First-principles data

Calculations on Lu incorporated on the Rh sublattice in A15 Cr3Rh (25% Lu doping) with r2SCAN yield a density of states within about 0.4 eV of the Fermi level of 1.111 states/eV per atom.
Calculations on Au incorporated on the Ir sublattice (14-fold site) in MgTi2CrIr2Al2 (space group #115) (1 in every 8 substituted) with LDA yield a density of states within about 0.4 eV of the Fermi level of 0.534 states/eV per atom, a spin polarisation near the Fermi level of -0.45 % and a largest spin moment on one atom of 0.896 μB.
With vdW-DF2, we obtain for In5Ga2As2Sb5 (space group #160) a density of states within about 0.4 eV of the Fermi level of 0.080 states/eV per atom.
With HISS, we obtain for orthorhombic Pd2Sn a density of states within about 0.4 eV of the Fermi level of 0.259 states/eV per atom.
Calculations on a neutral S vacancy defect (site 2 of 3) in TaMo3S6Se2 (space group #187) (48-atom host supercell) with GFN1-xTB (tight binding) (remark: doubtful: it relaxed to a cell whose proportions differ from the given one's by over 8%) yield a density of states within about 0.4 eV of the Fermi level of 0.314 states/eV per atom.
Calculations on La5SnGe2 (space group #69) with HSE06 yield a density of states within about 0.4 eV of the Fermi level of 0.921 states/eV per atom.
Calculations on Co2C (space group Pnnm) with r2SCAN yield a density of states within about 0.4 eV of the Fermi level of 0.989 states/eV per atom, a Poisson's ratio (Hill average) of 0.315, a longitudinal speed of sound in a polycrystal of 7.338 km/s, a transverse speed of sound in a polycrystal of 3.814 km/s and an elastic Debye temperature of 613.8 K.
With PBEsol, we obtain for NbW3Mo8 (space group #65) a density of states within about 0.4 eV of the Fermi level of 0.569 states/eV per atom, a shear modulus (Hill average) of 127.8 GPa, a Young's modulus (Hill average) of 332.9 GPa and a Poisson's ratio (Hill average) of 0.303.
Calculations on Sb incorporated on the Si sublattice in Co3Si (space group #194) (1 in every 6 substituted) with HISS yield a density of states within about 0.4 eV of the Fermi level of 0.445 states/eV per atom.
With PBEsol, we obtain for Zr incorporated on the Ti sublattice (3-fold site) in Ti3ZnC2 MAX phase (1 in every 24 substituted) a density of states within about 0.4 eV of the Fermi level of 0.516 states/eV per atom.
Calculations on Y10In3Sn3 (space group #189) with r2SCAN yield a density of states within about 0.4 eV of the Fermi level of 0.719 states/eV per atom.
With LDA, we obtain for a neutral Au vacancy defect (site 2 of 5) in Au12AgZn3 (space group #123) (32-atom host supercell) a density of states within about 0.4 eV of the Fermi level of 0.280 states/eV per atom.
Calculations on Cd incorporated on the Pd sublattice in Zr2PdAu3 (space group #99) (1 in every 4 substituted) with r2SCAN+rVV10 yield a density of states within about 0.4 eV of the Fermi level of 0.451 states/eV per atom.
With mBEEF, we obtain for a neutral In vacancy defect (site 1 of 2) in Y12In3Al (space group #123) (32-atom host supercell) a density of states within about 0.4 eV of the Fermi level of 1.354 states/eV per atom.
With r2SCAN+rVV10, we obtain for Mo incorporated on the Zr sublattice in Hf3Zr3IrSb2 (space group #157) (1 in every 9 substituted) a density of states within about 0.4 eV of the Fermi level of 0.633 states/eV per atom.
Calculations on Zr5Zn2Sn (space group #69) with PBEsol yield a density of states within about 0.4 eV of the Fermi level of 1.336 states/eV per atom.